At the DFT (r2SCAN) level, tetragonal In₄PAs₂Sb [I4̄2m] shows a formation enthalpy of -0.34 eV atom⁻¹.
At the LDA (VWN) level, cubic W₃Nb [Pm3̄n] (remark: doubtful) shows an electronic density of states near the Fermi level (within about 0.2 eV) of 0.691 states/eV per atom.